DFT results

Within DFT (r2SCAN), the (100) surface of CaNiCN (space group P4/nmm) (10.3 Å film) is found to have a surface energy of 1.5 J/m².

Within MS0, the Cl2I4Rb2Zr (001) surface (space group No. 12) (12.8 Å film) is found to have a computed band gap of 2.5 eV.

the NiPY2 (010) surface (space group No. 38) (11.6 Å film) was studied in WC, where its density of states within about 0.2 eV of the Fermi level equals 0.923 states/eV per atom.

PbSn2Te3 (space group No. 71) was studied in hybrid DFT (HSE06), where its computed widest gap near the Fermi level equals 0.496 eV and its computed gap between filled and empty levels equals 0.496 eV.

Within GFN1-xTB (tight binding), an Au substitutional on Nb (12-fold site) in Nb5Se4 (space group No. 87) (1 in 15) (remark: doubtful: it relaxed to a cell whose proportions differ from the given one's by over 8%) is found to have a density of states within about 0.4 eV of the Fermi level of 1.414 states/eV per atom.

Co2Ga3Sc (space group No. 63) was studied in hybrid DFT (HSE06), where its computed band gap equals 0.0 eV.

Within DFT (LDA), Ag2HgLa4Sn (space group No. 47) is found to have a volume of 27 Å³ per atom.

SiZr8 (space group No. 139) was studied in DFT (PBEsol), where its volume equals 21 Å³ per atom.